Simulation summary

ordered WTe1.5S0.5 in #8, two-dimensional (2D) nanosheet, 1 layer by r2SCAN+rVV10 => electron affinity 3.73 eV